Q: What does r²SCAN give for an O atom (bonded to 1 In and 2 Zn at 1.92 to 2.33 Å) in non-crystalline InGaZnO4 formed by cooling at 3 kelvin per picosecond (quenched structure 2, no defects) (remark: such values missed their lab check; a learned potential made the glass)?
A: The quadrupole coupling C_Q of ¹⁷O is 1.54 MHz and the field-gradient asymmetry η is 0.30.

Task: estimate the r²SCAN result for an O atom (bonded to 2 Ga and 1 Zn; 2.52 Å from the defect) at interstitial H (charge +1; as a hydroxyl; nearest metals Ga at 2.4 Å, Zn at 2.5 Å, Zn at 2.6 Å, Ga at 2.8 Å and Zn at 3.1 Å) in amorphous gallium-zinc oxide (1:2 Ga:Zn) (remark: such values missed their lab check; a learned potential made the glass).
Answer: quadrupole coupling C_Q of ¹⁷O -4.47 MHz and field-gradient asymmetry η 0.85

Task: estimate the r²SCAN result for an O atom (bonded to 3 Ga; 3.04 Å from the defect) at an O vacancy (charge 0; the missing O was bonded to 3 Ga; nearest metals Ga at 1.4 Å, Ga at 1.5 Å, Ga at 2.1 Å, Ga at 3.2 Å and Ga at 3.3 Å) in amorphous gallium-zinc oxide (5:1 Ga:Zn) (remark: such values missed their lab check; a learned potential made the glass).
Answer: quadrupole coupling C_Q of ¹⁷O 5.75 MHz and field-gradient asymmetry η 0.76

Task: estimate the HSE06 on r2SCAN geometries result for an O atom (bonded to 4 In; 2.58 Å from the defect) at interstitial H (charge +1; as a hydroxyl; nearest metals Ga at 2.4 Å, In at 2.5 Å, Ga at 2.5 Å, In at 2.5 Å and In at 2.6 Å) in amorphous indium-gallium oxide (3:1 In:Ga) (remark: such values missed their lab check; a learned potential made the glass; the structure isn't a minimum in HSE06).
Answer: quadrupole coupling C_Q of ¹⁷O -2.74 MHz

Task: estimate the r²SCAN result for an O atom (bonded to 2 In and 1 Ga; 3.50 Å from the defect) at an O vacancy (charge 0; the missing O was bonded to 3 In and 1 Zn; nearest metals Zn at 1.7 Å, In at 1.8 Å, In at 2.2 Å, In at 2.6 Å and Zn at 3.5 Å) in In-Ga-Zn oxide (amorphous, 2:1:1 metal atomic ratio) (remark: such values missed their lab check; a learned potential made the glass).
Answer: quadrupole coupling C_Q of ¹⁷O 4.65 MHz and field-gradient asymmetry η 0.32

Task: estimate the r²SCAN result for an O atom (bonded to 2 In and 1 Zn; 3.79 Å from the defect) at an O vacancy holding one H (charge -1; as H on metal; the missing O was bonded to 1 In and 2 Zn; nearest metals Zn at 1.9 Å, Zn at 2.3 Å, Zn at 2.9 Å, In at 2.9 Å and Zn at 3.3 Å) in In-Ga-Zn oxide (amorphous, 1:1:2 metal atomic ratio) (remark: such values missed their lab check; a learned potential made the glass; it may ionize in a larger cell; metals trap two of the electrons, and in HSE06 such forms are almost never as stable as charge +1; includes a lasting rearrangement of the glass).
Answer: quadrupole coupling C_Q of ¹⁷O -4.69 MHz and field-gradient asymmetry η 0.89

Task: estimate the HSE06 on r2SCAN geometries result for an O atom (bonded to 4 In; 2.53 Å from the defect) at interstitial H (charge -1; as a hydroxyl; nearest metals In at 2.5 Å, In at 2.5 Å, In at 2.6 Å, In at 2.8 Å and In at 2.8 Å) in In2O3 (amorphous) (remark: such values missed their lab check; a learned potential made the glass; it may ionize in a larger cell; metals trap two of the electrons, and in HSE06 such forms are almost never as stable as charge +1; includes a lasting rearrangement of the glass).
Answer: quadrupole coupling C_Q of ¹⁷O 1.57 MHz

Q: What does LAK on r2SCAN geometries give for an O atom (bonded to 3 Ga; 2.45 Å from the defect) at an O vacancy (charge 0; the missing O was bonded to 4 Ga; nearest metals Ga at 1.5 Å, Ga at 1.8 Å, Ga at 2.3 Å, Ga at 2.3 Å and Ga at 3.4 Å) in Ga2O3 (amorphous) (remark: such values missed their lab check; a learned potential made the glass)?
A: The quadrupole coupling C_Q of ¹⁷O is 4.15 MHz.

Q: What does r²SCAN give for an O atom (bonded to 3 In and 1 Ga; 2.59 Å from the defect) at an O vacancy holding one H (charge -1; as H on metal; the missing O was bonded to 1 In, 2 Ga and 1 Zn; nearest metals Ga at 1.8 Å, In at 2.0 Å, In at 2.2 Å, Zn at 2.5 Å and In at 3.2 Å) in In-Ga-Zn oxide (amorphous, 1:2:1 metal atomic ratio) (remark: such values missed their lab check; a learned potential made the glass; the structure isn't a minimum in HSE06; metals trap two of the electrons, and in HSE06 such forms are almost never as stable as charge +1)?
A: The quadrupole coupling C_Q of ¹⁷O is 1.64 MHz and the field-gradient asymmetry η is 0.73.

Task: estimate the r²SCAN result for an O atom (bonded to 2 In and 1 Ga; 2.74 Å from the defect) at interstitial H (charge -1; as a hydroxyl; nearest metals Ga at 2.3 Å, In at 2.5 Å, In at 2.7 Å, In at 2.7 Å and In at 2.9 Å) in amorphous indium-gallium oxide (1:1 In:Ga) (remark: such values missed their lab check; a learned potential made the glass; metals trap two of the electrons, and in HSE06 such forms are almost never as stable as charge +1).
Answer: quadrupole coupling C_Q of ¹⁷O 5.66 MHz and field-gradient asymmetry η 0.81

Q: What does HSE06 on r2SCAN geometries give for an O atom (bonded to 1 In, 1 Ga and 1 Zn at 1.86 to 2.09 Å) in In-Ga-Zn oxide (amorphous, 1:1:4 metal atomic ratio) (quenched structure 2, no defects) (remark: such values missed their lab check; a learned potential made the glass)?
A: The quadrupole coupling C_Q of ¹⁷O is -4.06 MHz.